Formula  System  Theory  Remark  Result
low quartz (SiO₂)  Sn-for-Si substitution adjacent to a Si vacancy, spin-polarized, total moment 0 μB at charge state 0 and 1 μB at charge state -1  DD-r2SCAN  a lower electronic state was found; the same atoms are lower as another defect; such values missed their lab check  E(q = 0, Req of q = -1) − E(q = 0, Req of q = 0) 4.50 eV; E(q = -1, Req of q = 0) − E(q = -1, Req of q = -1) 3.67 eV
ferroelectric orthorhombic HfO₂  Ta-for-Hf substitution adjacent to a Zr-for-Hf substitution, charge 0, spin 1/2, about C1 symmetry, nucleus: Hf with 7 O at 2.04 to 2.24 Å, 3.5 Å from the atom with the most spin  DD-PBE0 on HSE06 geometries  hardly checked against measurements for such a metal; the electron may be partly the host's own; the isotropic part lacks core polarization  isotropic component of the ¹⁷⁷Hf hyperfine tensor 8.05 MHz; axial part (A∥ − A_iso)/2 of the ¹⁷⁷Hf hyperfine tensor 0.27 MHz